Computed values

compound & symmetry & theory & computed band gap [eV] \\
\hline
Tl2SeS2 & Cmc21 & HSE06 & 1.2 \\
PtF$_{3}$ (platinum trifluoride) & #148 & HSE06 & 2.5 \\